| compound | case | functional | remark | IIR per cell (E ⊥ surface) [km/mol] |
|---|---|---|---|---|
| α-cristobalite SiO2(101) surface with 4.9 single silanol groups per nm² | band of the Si-O stretch of OH bonded to Si (mixed with the motion of the slab's own bonds; 3 modes per cell) at the reacting site after the step Al-O-H* + HfCl4 → Al-O-HfCl3* + HCl (earlier: AlMe3 monomer binds at O-H and loses Me as CH4, then H2O replaces the grafted group's Me with OH, releasing CH4 (twice)), slab model with a cell area of 1.6 nm² | rev-vdW-DF2 | not checked against measurements; the product may have lower forms | 52 |